formula; space group; case; method; remark; result
BaCuSn; P63/mmc, no. 194; V_Ba⁰, 24-atom cell, chemical potentials of the pure elements; r2SCAN+SOC; doubtful: it includes the strain energy of another functional's geometry; defect formation enthalpy ΔH_f 3.75 eV
Sc4CNO2; I4/mmm, no. 139; -; GGA-PBEsol; -; ΔH_f -2.35 eV atom⁻¹
Pd7SnP2; Fmmm, no. 69; -; BEEF-vdW; -; density of states N(E) averaged over approximately E_F ± 0.2 eV 0.466 states/eV per atom
Ca4Cd2AsPSb2; Cm, no. 8; -; HSE; -; calculated energy gap 1.37 eV
vanadium(IV) selenide; P-6m2, no. 187; S_Se (site 1 of 4), substitution level 1/24; MS0; -; "density of states N(E) averaged over approximately E_F ± 0.4 eV 0.162 states/eV per atom; spin polarization P close to the Fermi level 53.06 %; net spin magnetic moment per cell 12 μ_B; maximum site-projected spin moment 1.190 μ_B"
(101)-oriented Hf2Ge surface; I4/mcm, no. 140; t_film = 8.2 Å; LDA; doubtful: it includes the strain energy of another functional's geometry; surface formation energy 2.41 J/m2
W2Mo13; P-1, no. 2; -; OFR2; -; density of states N(E) averaged over approximately E_F ± 0.4 eV 0.624 states/eV per atom
(100)-oriented LaPdAgSn2 surface; P4/nmm, no. 129; t_film = 9.1 Å; GGA-PBEsol; -; density of states N(E) averaged over approximately E_F ± 0.2 eV 0.671 states/eV per atom